Computed values

Q: What does RPBE give for HfGe (space group F-43m) (on the lattice of PbGe) (remark: without LO-TO splitting)?
A: The highest zone-center phonon is 146 cm-1.

Q: What does DFT-PBEsol give for Pb3Ge2Te5 (space group R-3m) (-1% biaxial strain in the (10-10) plane)?
A: The calculated smallest direct gap is 0.479 eV.

Q: What does AM05 give for MgSiN2 (space group R3m) (remark: doubtful)?
A: The hole mass (harmonic mean over directions) is 0.853 m_e.

Q: What does GW (G₀W₀@PBE) give for tetragonal NaLaZr$_2$O$_6$ (space group P4/mmm) (at 6 GPa)?
A: The calculated smallest direct gap is 4.791 eV.

Task: estimate the DFT-PBEsol result for hexagonal Ta$_5$As$_6$ (space group P6$_3$/mcm).
Answer: calculated band gap 0.0 eV

Q: What does rSCAN give for orthorhombic BaSrZr$_2$O$_6$ (space group Pmm2) (remark: doubtful: it includes the strain energy of another functional's geometry)?
A: The formation energy is -3.6 eV/atom.

Task: estimate the GFN1-xTB (tight binding) result for monoclinic Bi$_3$SbTe$_6$ (space group Pm) (+4.5% biaxial strain in the (001) plane).
Answer: volume 31 Å³/atom

Task: estimate the TPSS result for PdPtP (space group P-62m).
Answer: calculated band gap 0.0 eV

Q: What does DFT-PBE give for monoclinic Ge$_2$SiN$_4$ (space group Pm) (remark: doubtful: it includes the strain energy of another functional's geometry)?
A: The formation energy is -0.3 eV/atom.

When MoN (phase not stated) is measured, the formation enthalpy is -17 kcal/mol.
Q: What does PET-OMAD-S (machine-learned potential) give for WC-type MoN (remark: doubtful: it includes the strain energy of another functional's geometry)?
A: The formation energy is -0.5 eV/atom.

Task: estimate the DFT (LDA) result for Zr$_2$InC MAX phase (space group P6$_3$/mmc) (-3% biaxial strain in the (0001) plane).
Answer: density of states within about 0.2 eV of the Fermi level 0.331 states/eV per atom, energy relative to the unstrained cell 32.94 meV/atom and mean in-plane stress, positive in tension -9.908 GPa

Q: What does AM05 give for orthorhombic HfTiO$_4$ (space group Pmc2$_1$) (+1.5% biaxial strain in the (100) plane)?
A: The volume is 19 Å³/atom.